With MACE-MPA-0 (machine-learned potential), we obtain for Li₆PO₅I (F4̄3m, No. 216) a V/N of 12.1 A^3/atom.

With TM, we obtain for Rb₂CuMnCl₆ (P3̄m1, No. 164) (remark: doubtful: it includes the strain energy of another functional's geometry) a formation energy of -1.43 eV per atom.

With HSE06, we obtain for NiZn₂Ga (P6₃/mmc, No. 194) a calculated VBM–CBM gap of 0.00 eV.

Calculations on MgAg₂MoSe₄ (I4̄, No. 82) with r2SCAN (remark: not the ground state) yield a C33 of 59.78 GPa, a C44 of 15.16 GPa, a maximum site-projected spin moment of 1.454 Bohr magnetons, a VRH Poisson's ratio of 0.395, a polycrystalline longitudinal sound velocity of 3.629 km/s and a v_t (polycrystal) of 1.512 km/s.

With EAM (force field), we obtain for Ti₅Cu₃Pt₂ (P3m1, No. 156) a lowest zone-center optical phonon frequency (negative if imaginary) of 24.22 1/cm.

With r2SCAN, we obtain for La₄CuAg₅ (Amm2, No. 38) a formation energy of -0.25 eV per atom.

Calculations on C₆H₈B₂Te₄ (P1̄, No. 2) (under an applied pressure of 2 GPa) with HSE06+D3 yield an a-axis lattice constant of 4.193 Å, a b-axis length of 6.570 Å, a cell parameter along the c axis of 10.91 Å, a calculated density of 3.522 g/cm3, an average nearest-neighbor distance ⟨d_NN⟩ of 1.393 Å and a d_min(Te–first shell) of 1.659 Å.

With CHGNet 0.3.0 (machine-learned potential), we obtain for CuBSSe (Cc) (at 8 GPa) a V/N of 14.4 A^3/atom.

Calculations on La₃ScPt₄ (P4/mmm, No. 123) (in the Ca₃ScPt₄ lattice) with mBEEF (remark: doubtful) yield a density of states N(E) averaged over approximately E_F ± 0.2 eV of 0.623 states/eV per atom.

Calculations on MnFeNi₄ (Pmmm, No. 47) with r2SCAN (remark: doubtful: it includes the strain energy of another functional's geometry) yield a formation energy of -0.05 eV per atom.

Calculations on ZrTaRu₂ (P4/mmm, No. 123) (+1.2% uniaxial strain parallel to [100]) with PET-OMat-S (machine-learned potential) yield a strain energy of 0.836 meV per atom and a uniaxial stress (+ tensile, − compressive) of 1.160 GPa.

With PBEsol, we obtain for ordered Hg₀.₂Mg₀.₈S (I4̄, No. 82) a conduction-band effective mass of 0.26 m_e.

With PBEsol, we obtain for CsPdO₆Br (P312, No. 149) (biaxial ε_∥ = +1.5%, (112̄0) plane) a calculated VBM–CBM gap of 1.29 eV.

With B3LYP, we obtain for NiPtF₆ (R3̄, No. 148) a calculated VBM–CBM gap of 4.32 eV.

Calculations on TiNbGa₂As₂ (P4mm, No. 99) with PBEsol yield a formation energy of -0.52 eV per atom.

Calculations on LiZr₃O₆ (Cm, No. 8) with PBEsol yield a density of states N(E) averaged over approximately E_F ± 0.2 eV of 0.397 states/eV per atom.